Computed values

CdZnS2 [Pna21], (110) surface, 10.3 Å film by hybrid DFT (HSE06) → calculated bandgap 2.66 eV
Ti6AuGa5 [Immm], Sc substituting for Ti (next to 2 Au, 6 Ga and 4 Ti), 1 in 18 by hybrid DFT (HSE06) (remark: doubtful: it includes the strain energy of another functional's geometry) → ΔE_sub 0.05 eV
CuGa2AsSe2 [Cmc21] by vdW-DF → calculated bandgap 0.22 eV
Fe7InN2 [Fm-3m], Si substituting for In, 1 in 4 by DFT-PBEsol → ΔE_sub -1.93 eV
Ga7N3As4 [R3] by DFT (r2SCAN) (remark: doubtful) → directionally averaged hole effective mass (harmonic mean) 0.917 m_e
(100)-oriented Zr4N5 surface [I4/m], 7.2 Å thick film by hybrid DFT (HSE06) → WF 1.85 eV
MgZnSSe [P63mc], neutral missing Mg atom, 32-atom supercell, elemental reference states by DFT (r2SCAN) → E_form 5.97 eV
CdZn3Te4 [P-4m2], substitutional Sb on the Te site (next to 2 Cd and 2 Zn), 1 in every 16 substituted by DFT (r2SCAN) → lattice parameter along the a axis 4.360 Å, c-axis length 12.65 Å, mean dopant–neighbour distance over the 4 closest atoms 2.683 Å, relative change in volume per atom -0.299 %